Compound; System; Method; Remark; Log10 of the rate constant of the reaction from the adsorbed state in s⁻¹ (250 °C)
amorphous SiO2 surface bearing 4.1 OH groups per nm²; "reaction BuNH2 → C4H10N* + H* (by N-H scission, opening one of the surface's Si-O bonds; BuNH2 = butylamine), 1.45 nm² supercell, gas pressure 10 Pa"; transition-state theory on optB88-vdW//r2SCAN+rVV10; "r2SCAN+rVV10 missed its lab check on sticking probabilities; one patch of a glass that a learned potential made; the slab has a lower form; with estimated vibrations"; -3.2